Computed values

With DFT-PBE, we obtain for trigonal NbSSe (space group P-3m1) (P-3m1 order with 10% unlike pairs) (remark: doubtful: it includes the strain energy of another functional's geometry) a total energy with respect to the P-6m2 configuration with 30% unlike-atom pairs of -9.449 meV per atom.